Crystal	Space group	System	Method	Electron affinity [eV]
Zn2PN3	Cmc21	(010) surface, ending in N over Zn2P, from the bulk band edges	HSE06	2.05
Ba2Mn2As2O	C2/m	(001) surface, ending in Ba over As, from the bulk band edges	HSE06	1.77
lithium manganese phosphate (LiMnPO₄)	Cmcm	(011)-oriented surface, terminated by Li over 4 O, P and 2 Mn, from the bulk band edges	HSE06	0.53
MgZnMnF₆	P3̄1c	(101̄0)-oriented surface, terminated by half a layer of Mn₂F₄ over MgZnF₄, from the bulk band edges	HSE06	1.85
La₆WO₁₂	R3̄	(112̄0)-oriented surface, terminated by La over O, from the bulk band edges	r2SCAN	0.33
Sr₃MoO₆	R3̄	(112̄0)-oriented surface, terminated by SrO (out of SrO₂) over SrO₂, 2 O, 2 Mo, 2 O, SrO₂, SrO₂ and 2 Sr, from the bulk band edges	HSE06	1.83
SrTi₂O₅	C2	(100)-oriented surface, terminated by O over TiO, from the bulk band edges	r2SCAN	3.88
In₄AsP₃	P4̄3m	(100)-oriented surface, terminated by half a layer of AsP over 2 In, from the bulk band edges	r2SCAN+rVV10	4.52
Li₈Bi₂PdO₁₀	C2/m	(001)-oriented surface, terminated by Li over O, from the bulk band edges	r2SCAN	4.02
chalcopyrite silver aluminum sulfide	-	(102)-oriented surface, terminated by S over Ag₂Al₂S₂, from the bulk band edges	r2SCAN	3.91
lithium orthogermanate (Li₄GeO₄)	Cmcm	(221)-oriented surface, terminated by half a layer of Li over Li, 2 O (out of LiO₂), Li (out of LiO₂), O, Li, GeO, half a layer of Li and GeO, from the bulk band edges	HSE06	-0.40
MgZnSe₂	Pmc2₁	(100)-oriented surface, terminated by MgSe over ZnSe, from the bulk band edges	HSE06	3.31
HgCdTe₂	Pmn2₁	(010)-oriented surface, terminated by half a layer of HgTe over CdTe, from the bulk band edges	HSE06	5.05
Ca₃NiMnO₆	R3̄c	(112̄0)-oriented surface, terminated by 2 Ca over 2 O, from the bulk band edges	HSE06	0.69
Fe3O4	Cmcm	(001) surface, ending in O over Fe, from the bulk band edges	r2SCAN+U	4.42
Cs₂KVF₆	R3̄m	(011̄2)-oriented surface, terminated by F over 2 Cs, from the bulk band edges	HSE06	1.13
Zn2MnPd2O8	C2/m	(100) surface, ending in Zn over 4 O, from the bulk band edges	r2SCAN	5.41
Ba₂CoSi₂O₇	P4̄2₁m	(001)-oriented surface, terminated by 2 Ba over 2 O, from the bulk band edges	r2SCAN+U	-1.76
phase II cesium nitrate	-	(101̄0)-oriented surface, terminated by O over O and O, from the bulk band edges	HSE06	1.74
MgB2C2	Pnnm	(011) surface, ending in C over B, from the bulk band edges	r2SCAN	2.07
silver manganese phosphate (AgMnPO₄)	P1̄	(010)-oriented surface, terminated by Ag over O (out of AgO), Ag (out of AgO) and PO, from the bulk band edges	r2SCAN+U	3.36
BaSi₄O₉	P6̄c2	(112̄2)-oriented surface, terminated by O over 2 O, SiO, O, O and Si, from the bulk band edges	r2SCAN	2.62
BaPb2(CO3)2F2	R-3m	(10-11) surface, ending in Pb over O (out of 3 O), F, C, 2 O (out of 3 O) and Ba, from the bulk band edges	HSE06	0.66
Mg₃VO₄	P2/c	(121)-oriented surface, terminated by Mg₃VO₄ over Mg₃VO₄, from the bulk band edges	r2SCAN+U	-0.19